{"formula": "Ta2MoSe4Te2", "sg": "P3m1", "case": "+1.5% biaxial strain in the (0001) plane", "xc": "HSE12s+SOC", "calculated E_gap [eV]": 0.00}
{"formula": "Ag2CdSiSe2Te2", "sg": "No. 5", "xc": "PBEsol", "calculated E_gap [eV]": 0.32}
{"formula": "In7Te10", "sg": "R32", "case": "-0.75% biaxial strain in the (0001) plane", "xc": "HSE06", "calculated E_gap [eV]": 1.77}
{"formula": "Rh7Ag", "sg": "No. 225", "case": "-2.4% biaxial strain in the (001) plane", "xc": "r2SCAN+rVV10", "calculated E_gap [eV]": 0.00}
{"formula": "CrTa4VB6", "sg": "P2/m", "xc": "HSE06", "calculated E_gap [eV]": 0.00}
{"formula": "SrTiPb2O6", "sg": "No. 216", "xc": "LDA", "calculated E_gap [eV]": 1.98}
{"formula": "Sr3Ga2O6", "sg": "No. 167", "xc": "HSE06", "calculated E_gap [eV]": 4.05}
{"formula": "C14H10N4O4", "sg": "No. 2", "xc": "rVV10", "calculated E_gap [eV]": 2.50}
{"formula": "Mg6NiGa2", "sg": "No. 189", "xc": "HSE06", "calculated E_gap [eV]": 0.00}
{"formula": "NiFe", "sg": "No. 221", "xc": "optB86b-vdW", "calculated E_gap [eV]": 0.00}
{"formula": "MnNiV2O7", "sg": "C2", "case": "-4.5% uniaxial strain along [001], other dimensions held", "xc": "PBEsol", "remark": "not the ground state", "calculated E_gap [eV]": 0.00}
{"formula": "Al7Sb5As2", "sg": "No. 160", "case": "-1% biaxial strain in the (0001) plane", "xc": "TASK", "calculated E_gap [eV]": 1.63}
{"formula": "Cd3Be2Se3Te2", "sg": "R3m", "case": "at 4 GPa", "xc": "HSE06", "calculated E_gap [eV]": 0.00}
{"formula": "SrFeCr2O8", "sg": "No. 164", "case": "-1% uniaxial strain along [11-20]", "xc": "PBEsol+DMFT", "calculated E_gap [eV]": 0.00}
{"formula": "Ag2Si3", "sg": "No. 164", "case": "on the lattice of Pt2Si3", "xc": "SCAN", "calculated E_gap [eV]": 0.00}
{"formula": "Cr3C2", "sg": "No. 127", "measured": "Cr3C2 (Pnma): band gap 0 eV (metallic, no gap)", "xc": "PBEsol", "calculated E_gap [eV]": 0.00}